First-principles data

K2 Mn2 O3 in P2$_{1}$/c, no. 14 / PBE+U / formation energy from the elements -1.77 eV per atom
As1 F6 Rb1 in R$\bar{3}$, no. 148, uniaxial strain ∥ [0001]: -2.4%, transverse dimensions constant / PBE+D3 (remark: doubtful: this method may have relaxed the cell to another structure than the given one) / CBM effective mass 1.05 m0
Bi1 Pb2 S6 Ta1 in C2/m, no. 12 / PET-OMat-S (machine-learned potential) (remark: without LO-TO splitting) / highest-frequency Γ mode without LO–TO splitting 380 cm^-1
Hf2 S1 Se5 Zr1 in P3m1, no. 156 / PBE+D3(BJ) / a 3.709 Å / c-axis lattice parameter 18.05 Å / crystallographic density D$_{x}$ 6.758 g/cm³ / average nearest-neighbor distance 2.646 Å / minimum first-shell coordination distance d$_{min}$ of S 2.556 Å / longest center-to-vertex distance in the S coordination polyhedron 2.556 Å